Simulation summary

| Compound | Space group | Case | Functional | Remark | Result |
|---|---|---|---|---|---|
| MoOCl$_4$ on clean α-Al$_2$O$_3$(0001) | - | coverage 0.73 per nm², intact | r2SCAN+rVV10 | not checked against measurements; partly dissociated, with a bond stretched by over 18%; a bond of the surface opens | adsorption energy E$_{ads}$ (negative = exothermic) -2.82 eV |
| InGaZnO$_4$ (amorphous, quench rate = 270 K/ps) | - | hydroxyl's O at interstitial H (charge -1; with two electrons trapped on metals) | HSE06 on r2SCAN geometries | such values missed their lab check; a learned potential made the glass; some sites may ionize in a larger cell; some sites aren't minima in HSE06; most sites include a lasting rearrangement of the glass; most sites are probably less stable than at charge +1 | ¹⁷O NMR quadrupolar coupling magnitude abs(C_Q), averaged over the 5 sites with 2 O–In and 1 O–Zn bonds each 4.98 MHz; ¹⁷O NMR quadrupolar coupling magnitude abs(C_Q), averaged over the 3 sites with 1 O–In and 1 O–Ga bonds each 6.41 MHz; size of the quadrupole coupling C_Q of ¹⁷O (mean over the 4 sites where it's bonded to 1 In, 1 Ga and 1 Zn) 6.15 MHz; ¹⁷O NMR quadrupolar coupling magnitude abs(C_Q), averaged over the 4 sites with 1 O–In and 2 O–Zn bonds each 5.72 MHz |
| step Al(C$_2$H$_5$)$_2$(ad) + [Ni(tmeda)Cl$_2$](ad) → Al(C$_2$H$_5$)$_2$Cl(ad) + [Ni(tmeda)Cl](ad) at the Al/Ni-terminated (110) face of NiAl | - | tmeda: tetramethylethylenediamine | harmonic transition-state theory on optB88-vdW//rev-vdW-DF2 | the same calculation in rev-vdW-DF2 missed its lab check on barriers; further bonds break past the saddle | log10(k$_f$/s⁻¹) at 200 °C, per site at unit coverages 10.8; log10(k$_f$/s⁻¹) at 300 °C, per site at unit coverages 11.0; log10(k$_f$/s⁻¹) at 400 °C, per site at unit coverages 11.2; log10 of the reverse rate constant in s⁻¹ at 300 °C, per site at unit coverages 2.0 |
| CH$_3$OH adsorbed on Mo(110) with an Br precoverage of 6.2 nm⁻² | - | 1.12 nm² cell | r2SCAN+rVV10//rev-vdW-DF2 | the same calculation in rev-vdW-DF2 missed its lab check on clean surfaces | E$_{ads}$ (negative if bound) -0.93 eV; coverage-induced change in adsorption energy from the clean surface (positive if weaker) 0.03 eV |
| Rh | Fm-3m | free-standing 0.27 nm thick (110) film, 2 atomic layers, 300 K, current along [1-10] | DFT (r2SCAN) | not checked against measurements | conductance per unit width in the ballistic limit (Fermi energy shifted by -0.2 eV) 6.21 G₀/nm; conductance per unit width in the ballistic limit (Fermi energy shifted by -0.1 eV) 6.55 G₀/nm; conductance per unit width in the ballistic limit (Fermi energy shifted by +0.1 eV) 7.40 G₀/nm; conductance per unit width in the ballistic limit (Fermi energy shifted by +0.2 eV) 7.79 G₀/nm |
| otherwise Cl-covered Si(001)-2×1 with rebonded SB steps | - | reaction Br* + H* → HBr(g) (recombinative desorption) at two neighbouring rebonded atoms at a step's foot (Si-Br and Si-H), 4.73 nm² cell | RPBE//r2SCAN+rVV10 | r2SCAN+rVV10 missed its lab check on barriers; the saddle may be that of another motion | activation energy 2.67 eV; activation energy of the reverse reaction starting from the adsorbed products 0.05 eV; maximum uphill energy along the full pathway through desorption, from any state to any later one 2.73 eV |
| H atom transfer from adsorbed CH$_3$C to the Si-terminated Mo$_3$Si(110) surface, leaving CH$_2$C* | - | - | harmonic transition-state theory on optB88-vdW//rev-vdW-DF2 | the same calculation in rev-vdW-DF2 missed its lab check on barriers | log10(k$_1$/s⁻¹), forward step, T = 200 °C 6.9; log10(k$_1$/s⁻¹), forward step, T = 300 °C 7.8; log10(k$_1$/s⁻¹), forward step, T = 400 °C 8.5; log10 of the reverse rate constant in s⁻¹ at 300 °C, per site at unit coverages 10.7 |
| 6-cation-layer free-standing (10$\bar{1}$0) slab of hexagonal wurtzite GaN (P63mc) | - | bare | r2SCAN+rVV10 | not checked against measurements | cation layer 1 effective coordination number (layers numbered from the surface, mean of top and bottom) 3.4; cation layer 2 effective coordination number (layers numbered from the surface, mean of top and bottom) 4.0; cation layer 3 effective coordination number (layers numbered from the surface, mean of top and bottom) 4.0 |
| gaseous CrI2⁺ | - | sextet, rearranged, cation of: chromium diiodide | ωB97X-D3(BJ) | - | energy of zero-point vibrations 0.039 eV |
| methylated amorphous SiO$_2$ as a model for SiOCH, with 2.8 Si–CH$_3$ nm⁻² and 1.4 OH nm⁻² | - | reaction [C4H12NSi]* + Ru(tmm)(CO)3 → [C4H12NSi]Ru(tmm)(CO)2* + CO (Ru(tmm)(CO)3 = tricarbonyl(trimethylenemethane)ruthenium) at a full inhibitor layer of bis(dimethylamino)dimethylsilane (bound by SiMe2(NMe2)2 + H* → SiC4H12N* + C2H7N; 0.7 per nm²), 1.45 nm² cell, gas at 10 Pa | transition-state theory on r2SCAN+rVV10 | not checked against measurements; an unconfirmed saddle; one patch of a glass that a learned potential made; the slab may have a lower form; with estimated vibrations | Arrhenius activation energy for reaction from the adsorbed state (250 °C) 1.93 eV; log10 of the frequency factor for reaction of the adsorbed molecule in s⁻¹ at 250 °C 13.1; log10(k/s⁻¹) from the adsorbed state at 250 °C -5.5; log10(k$_{rev}$/s⁻¹) at 250 °C 5.2; log10 of the reactive sticking coefficient at 250 °C -18.5 |
| C | Fd-3m | Cl on C's site, charge -2, spin 1/2, about Cs symmetry | DD-PBE0 on HSE06 geometries | - | spin population summed over all C atoms 0.81 electrons; spin population summed over all Cl atoms 0.20 electrons |
| rutile cell of 8 TiO$_2$ formula units with 1 Ti replaced with Lu and 1 H inserted interstitially | - | lowest arrangement found, stress-free, space group P1, the ideal rutile cell's axes a ≤ b, single domain at 0 K and fixed strain | DFT-PBEsol | the same calculation in r2SCAN+rVV10 missed its lab check; undoped rutile TiO2 comes out much too soft | c-axis large-signal dielectric constant κ for a ±1 MV/cm field swing 88.1; field-induced polarization at 1 MV/cm along c (stiffer field polarity) 7.43 μC cm⁻²; energy-storage density W at E = 1 MV/cm (E ∥ c, stiffer polarity) 3.65 J/cm³; induced polarization P$_{ind}$ at E = 1 MV/cm (along c, softer polarity) 7.99 μC cm⁻²; capacitive energy density at a c-axis field of 1 MV/cm (dielectrically softer polarity) 4.01 J/cm³ |